With an optimally tuned hybrid (PBE-based), we obtain for Zn4TeS3 in R3m a tuned amount of Fock exchange in the short range of 34.3 % and a position variance ⟨r²⟩ − ⟨r⟩² of the tuning Wannier function of 3.59 Å².
With an optimally tuned hybrid (PBE-based), we obtain for zincospiroffite (Zn2Te3O8) a tuned amount of Fock exchange in the short range of 24.3 % and a position variance ⟨r²⟩ − ⟨r⟩² of the tuning Wannier function of 1.14 Å².
With an optimally tuned hybrid (PBE-based), we obtain for AlLiK2As2 in Ibam a tuned amount of Fock exchange in the short range of 31.0 % and a position variance ⟨r²⟩ − ⟨r⟩² of the tuning Wannier function of 3.30 Å².
With an optimally tuned hybrid (PBE-based), we obtain for silver gallium telluride in I-42d a tuned amount of Fock exchange in the short range of 30.3 % and a position variance ⟨r²⟩ − ⟨r⟩² of the tuning Wannier function of 3.18 Å².